With r²SCAN+rVV10, we obtain for the reaction O-[C3H9Si]* + Ir(acac)3 → O-Ir(acac)2* + [C3H9Si]acac (Ir(acac)3 = tris(acetylacetonato)iridium) at a full inhibitor layer of (dimethylamino)trimethylsilane (bound by SiMe3(NMe2) + H* → SiC3H9* + C2H7N; 2.8 per nm²) on a-SiO2 (4.1 OH/nm²) (surface cell area 1.45 nm²) (remark: not checked against measurements; crowded by its periodic images; from a constrained structure, not a true saddle; one patch of a glass that a learned potential made; the slab has a lower form) an activation barrier relative to the adsorbed state of 5.01 eV.

With rev-vdW-DF2//r²SCAN+rVV10, we obtain for the etch step (*Si)2(*SiH)GeF + HF(g) + H2O(g) → (*Si)(*SiH)GeF2 + *SiH + H2O(g) (HF breaking the Ge-Si back bond, with H2O as the proton's relay; Ge in place of the reacting Si atom) on (2×1) Si(100) with H on every dimer atom, one each (1.18 nm² supercell) (remark: r2SCAN+rVV10 missed its lab check on barriers) an E_a from the adsorbed state of 1.77 eV, an energy of the transition state relative to the isolated reactants of 0.80 eV and a reverse reaction barrier with the products still adsorbed of 1.20 eV.